Task: estimate the GGA-PBEsol result for TaZrSe2 in P63/mmc.
Answer: elastic constant C33 334.3 GPa, elastic constant C44 3.83 GPa and Poisson's ratio (Hill average) 0.367